Computed values

compound; case; functional; remark; ¹⁷O quadrupole coupling constant (C_Q) [MHz]
amorphous InGaZnO4 (cooled at 270 K/ps); "O atom (bonded to 1 In, 1 Ga and 2 Zn; 3.53 Å from the defect) at interstitial H (charge +1; as a hydroxyl; nearest metals In at 2.4 Å, In at 2.6 Å, Zn at 2.8 Å, Zn at 2.8 Å and Ga at 2.8 Å)"; HSE06 on r2SCAN geometries; "such values missed their lab check; a learned potential made the glass"; -2.62